First-principles data

When the reaction InMe3 → InMe2* + Me* (dissociative adsorption) on bare Si(100), with buckled dimers (p(2×2)) (1.18 nm² cell) is calculated with r2SCAN+rVV10, the In–Si interatomic distance for the new bond in the product structure is 2.58 angstrom and the C–Si interatomic distance for the new bond in the product structure is 1.89 angstrom.